[HSE06 ΔSCF on r2SCAN+rVV10 geometries] hydroxylated monoclinic ZrO2(-111) surface (4.5 bridging OH/nm²), Zr atom (in C7H12NZr; bonded to H, N and 5 C, and to 2 O of the surface) of the adsorbed product of the step O-Zr(C5H5)(NMe2)2* → O-ZrH(C5H5)(NMe2)* + MeN=CH2 (earlier: ZrCp(NMe2)3 binds at O-H and loses NMe2 as HNMe2), 0.75 nm⁻² coverage (remark: not checked against measurements; the product may have lower forms; less sure for a transition metal in a compound): shift in Zr 3d5/2 binding energy from Zr bonded to 3 N and 5 C in gas-phase ZrCp(NMe2)3 = -0.05 eV
[PBEsol ΔSCF on r2SCAN+rVV10 geometries] bare Al(111) surface, Zr atom (bonded to 4 N, and to 2 Al of the surface) of intact adsorbed Zr(NMe2)4, 0.91 nm⁻² coverage (remark: not checked against measurements; less sure for a transition metal in a compound): core-level Zr 3d5/2 binding-energy shift (relative to Zr bonded to 4 N in gaseous Zr(NMe2)4, after adding the adsorbate-free surface's work function) = -0.64 eV
[r2SCAN ΔSCF on r2SCAN+rVV10 geometries] α-cristobalite SiO2(101) with 4.9 single silanols per nm², Zr atom (in a molecule with no bond to the surface; bonded to 3 N and 5 C) of intact adsorbed ZrCp(NMe2)3, coverage 0.61 per nm² (remark: not checked against measurements; at best metastable, as a reacted form is lower; less sure for a transition metal in a compound): shift in Zr 3d5/2 binding energy from Zr bonded to 3 N and 5 C in gas-phase ZrCp(NMe2)3 = 0.74 eV, initial-state part of the Zr 3d5/2 shift (relative to Zr bonded to 3 N and 5 C in gaseous ZrCp(NMe2)3) = 1.27 eV, final-state (screening) part of the Zr 3d5/2 shift (relative to Zr bonded to 3 N and 5 C in gaseous ZrCp(NMe2)3) = -0.53 eV
[r2SCAN ΔSCF on r2SCAN+rVV10 geometries] bare Ru(0001), Zr atom (bonded to 4 N, and to 2 Ru of the surface) of intact adsorbed Zr(NEtMe)4, coverage 0.63 per nm² (remark: not checked against measurements; less sure for a transition metal in a compound): core-level Zr 3d5/2 binding-energy shift (relative to Zr bonded to 4 N in gaseous Zr(NEtMe)4, after adding the adsorbate-free surface's work function) = -0.11 eV, initial-state part of the Zr 3d5/2 shift (relative to Zr bonded to 4 N in gaseous Zr(NEtMe)4, after adding the adsorbate-free surface's work function) = 2.26 eV, final-state (screening) part of the Zr 3d5/2 shift (relative to Zr bonded to 4 N in gaseous Zr(NEtMe)4, after adding the adsorbate-free surface's work function) = -2.37 eV